Calculated properties

| Compound | Symmetry | Case | Functional | Result |
|---|---|---|---|---|
| ScTiNi | Pnma | (0 0 1) facet, 14.7 Å thick layer | HISS | work function 2.7 eV |
| MgCu₆Zn₆ | P6/mmm | (101̄1) facet, 3.8 Å thick layer | r2SCAN meta-GGA | mean distance to the nearest neighbour 2.475 Å; distance between the film's outermost nuclei 2.569 Å; shortest distance between two atoms 2.397 Å |
| Sr2AlO4 | I4/mmm | - | DFT (PBEsol) | bulk modulus 122 GPa |
| Ba3GeO | Pm-3m | - | DFT (PBEsol) | shear modulus (Hill average) 27.54 GPa; Young's modulus (Hill average) 67.79 GPa; elastic constant C11 85.25 GPa; elastic constant C12 20.29 GPa; elastic constant C44 24.66 GPa; Poisson's ratio (Hill average) 0.231 |